Q: What does DFT-r2SCAN give for Rb2GeF6 (space group P63mc)?
A: The occupation n_4p per Rb atom is 6.0, the band center ε_4p − E_VBM of occupied Rb states is -6.28 eV, the occupation n_4s per Ge atom is 0.5, the band center ε_4s − E_VBM of occupied Ge states is -5.96 eV, the occupation n_4p per Ge atom is 0.7 and the band center ε_4p − E_VBM of occupied Ge states is -3.24 eV.

Q: What does r2SCAN + spin-orbit coupling give for CrFeRh4Ga2 (space group P4/mmm)?
A: The magnetic anisotropy energy density is 1.20 MJ/m³, the MAE is 0.41 meV per magnetic atom, the anisotropy field Ba is 3.5 T, the κ (magnetic hardness) is 1.42, the theoretical (BH)_max is 149 kJ/m³ and the spin-only saturation magnetization μ₀M_s is 0.87 T.

Task: estimate the DFT-r2SCAN result for the Ca-Zn-Al compound CaZnAl3 (space group I4mm).
Answer: Vzz at the Ca nucleus 1.12 ×10²¹ V/m², asymmetry parameter of the electric field gradient at Ca 0.00, Ca quadrupolar coupling constant CQ (absolute value) 1.11 MHz, highest pure quadrupole resonance frequency of calcium 0.238 MHz, Vzz at the Zn nucleus -2.92 ×10²¹ V/m² and asymmetry parameter of the electric field gradient at Zn 0.00

Q: What does r2SCAN+rVV10 shifted to the HSE06 gap give for BaAs2F8 (space group C2/m)?
A: The direct absorption edge (α = 1 μm⁻¹) is 6.12 eV, the theoretical absorption onset relative to the band gap is 0.02 eV, the direct absorption edge (α = 10 μm⁻¹) is 6.57 eV, the absorption coefficient at 589 nm from direct transitions is 0.00 per μm and the photovoltaic efficiency limit of a 0.5 μm film from direct optical transitions is 0.0 %.

Q: What does r2SCAN+rVV10 give for CsCu2BrCl2 (space group P21/m)?
A: The rate of change of the band gap with pressure is 86.4 meV/GPa, the theoretical volume deformation potential of the band gap aV is -1.77 eV, the theoretical hydrostatic deformation potential of the lowest direct gap (dE/d ln V) is -1.77 eV and the bulk modulus B is 20.5 GPa.

Task: estimate the DFT-HSE06 result for Ag(C2H6N2S)(CN) (space group P-1).
Answer: theoretical band gap 4.25 eV

Task: estimate the DFT-r2SCAN result for K3Pd2O4 (space group Cmcm).
Answer: net magnetization 0.11 μB/atom

Q: What does DFT-r2SCAN give for the Zr-Mo-Rh compound Zr6MoRh5 (space group Cmmm)?
A: The N(EF) is 0.65 per eV per atom.

Task: estimate the DFT-r2SCAN result for the Ca-Rh-Ga compound Ca3Rh2Ga9 (space group Immm).
Answer: ΔHf -0.59 eV/atom

Q: What does DFT-r2SCAN give for TiAuB (space group Cmcm)?
A: The 44 component of the elastic stiffness tensor in Voigt notation is 144 GPa, the 55 component of the elastic stiffness tensor in Voigt notation is 170 GPa and the 66 component of the elastic stiffness tensor in Voigt notation is 151 GPa.

Task: estimate the DFT-HSE06 result for EuGe2VO7 (space group C2).
Answer: theoretical minimum direct band gap 1.00 eV

Task: estimate the DFT-r2SCAN result for Sc2TiIr3 (space group Cmmm).
Answer: L* value 74, CIE 1976 a* coordinate 4, b* 3 and colour coordinate C* (CIELAB) 5

Task: estimate the DFT-r2SCAN result for barium ruthenium germanide (BaRu3Ge6) (space group Cmcm).
Answer: avg. Im ε_inter for λ from 800 to 2500 nm 14

Q: What does r2SCAN+rVV10 give for C15H17ClN2 (space group P-1)?
A: The ΔHf is -0.06 eV/atom.

Q: What does DFT-r2SCAN give for nickel chromium sulfide (NiCr3S6) (space group R-3) (remark: metallic, and in good metals electrons carry most of the heat)?
A: The ratio of bulk to shear moduli (K/G) is 1.82, the P-wave velocity VP is 5.51 km s⁻¹, the vt is 3.10 km s⁻¹, the average sound velocity is 3.45 km s⁻¹, the Debye temperature is 401 K and the minimum lattice thermal conductivity is 0.99 W/mK.

Q: What does r2SCAN+rVV10 give for the Mössbauer hyperfine parameters of 121Sb in CaLa2SbN (space group P4/mmm)?
A: The δIS (Sb, rel. to InSb) is 1.64 mm/s, the quadrupole coupling eQV_zz at the Sb site is 2.83 mm/s, the Vzz at the Sb nucleus is -6.45 ×10²¹ V/m² and the asymmetry parameter of the electric field gradient at Sb is 0.00.